Computed values

Task: estimate the r²SCAN+U result for Li2PuTiF8 (space group #82).
Answer: mean atomic volume 11.6 Å³/atom

Task: estimate the r2SCAN result for Sc14HfZr (space group #38).
Answer: mean atomic volume 24.6 Å³/atom

Q: What does r2SCAN give for Ba2PdCrO6 (space group #164)?
A: The mean atomic volume is 14.2 Å³/atom.

Task: estimate the r²SCAN+rVV10 result for Y2IrTe (space group #160).
Answer: mean atomic volume 26.4 Å³/atom

Task: estimate the r2SCAN result for Y3RhIr2Zn2In (space group #38).
Answer: mean atomic volume 19.6 Å³/atom

Q: What does r2SCAN give for MgAlSi (space group #62)?
A: The mean atomic volume is 17.5 Å³/atom.

Task: estimate the r2SCAN result for YbB2O4Cl (space group #2).
Answer: mean atomic volume 12.6 Å³/atom

Q: What does r²SCAN+U give for LiMn2Cr3O8 (space group #160)?
A: The mean atomic volume is 10.4 Å³/atom.